Cl replacing O next to Li replacing Ga in β-gallium(III) oxide [C2/m, monoclinic] (charge 0, spin 1/2, on the Ga site with 4 O at a mean 1.84 Å and the O site with 3 Ga at a mean 1.91 Å, about C1 symmetry, nucleus: Ga with 4 O at 1.83 to 1.86 Å, 3.22 Å from the atom with the most spin) was studied in DFT-HSE06 (remark: the sign means little, as η is near 1), where its CQ(⁶⁹Ga) equals 16.3 MHz and its EFG asymmetry parameter η equals 0.90.
Cd replacing Ga next to Si replacing Ga in hexagonal gallium nitride (charge +1, spin 1/2, about C1 symmetry, nucleus: Ga with 4 N at 1.93 to 1.95 Å, 1.95 Å from the atom with the most spin, the lower in isotropic coupling's size of 2 such) was studied in PBEsol on HSE06 geometries, where its CQ(⁶⁹Ga) equals 10.4 MHz and its integrated spin magnetization in the atom's Voronoi volume equals -0.001 electrons.